* OH-terminated α-cristobalite SiO2(101) with 4.9 single Si-OH groups per nm², band of the O-H stretch of OH bonded to Hf (the 3rd highest in wavenumber of 3 such; one mode per cell) at the reacting site after the step O-Hf(NEtMe)(OH)2* + H2O → O-Hf(OH)3* + HNEtMe (earlier: Hf(NEtMe)4 binds at O-H and loses NEtMe as HNEtMe, then H2O replaces the grafted group's NEtMe with OH, releasing HNEtMe (twice)), A_cell = 1.6 nm²: rev-vdW-DF2 (remark: not checked against measurements; the product may have lower forms) I_IR per cell (E ⊥ surface) 21 km/mol